DFT results

Calculations on Mg$_{14}$SnSb (space group No. 187) with r²SCAN yield a L* of 94, a color coordinate a* of -1, a CIELAB b* (+ yellow, − blue) of 0.00 and a CIELAB chroma C* of 1.

With r²SCAN, we obtain for CuZnPdO$_{4}$ (space group No. 74) a density of states effective mass for electrons of 0.45 m₀, an effective conduction band density of states (300 K) of 7.7e+18 per cm³, a CB1–CB2 separation within the CBM spin channel of 0.21 eV, a hole mass of 3.7 m₀, a hole DOS mass m$_{dh}$ of 4.4 m₀ and a valence-band effective DOS at 300 K of 2.4e+20 per cm³.

Calculations on BaGaAlO4 (space group C2) with HSE yield a calculated band gap E$_{g}$ of 5.35 eV.

Calculations on C$_{13}$H$_{19}$ClO$_{3}$ (space group No. 2) with r²SCAN+rVV10 yield a m$_{e}$* (10° from [101]) of 37 m₀.

With r²SCAN, we obtain for Mg$_{6}$AuGa$_{5}$ (space group No. 65) a ρ of 5.21 g/cm³.

With r²SCAN, we obtain for Ra$_{2}$CdRuO$_{6}$ (space group No. 225) a largest sphere-integrated spin magnetic moment of 1.06 Bohr magnetons.

Calculations on C$_{14}$H$_{14}$Cl$_{2}$FeN$_{3}$O$_{3}$ (space group No. 2) with HSE yield a calculated band gap E$_{g}$ of 3.37 eV.

With r²SCAN+rVV10, we obtain for YIrBi (space group No. 216) a mean Bader charge on yttrium atoms of 1.71 e, a mean Bader charge on iridium atoms of -1.60 e and a mean Bader charge on bismuth atoms of -0.11 e.